| compound | symmetry | case | functional | adsorption energy of CO by BEEF-vdW [eV] |
|---|---|---|---|---|
| Ti<sub>2</sub>PdCu<sub>2</sub>(015) slab | Immm, orthorhombic | slab: large | BEEF-vdW, on RPBE's structures | -1.89 |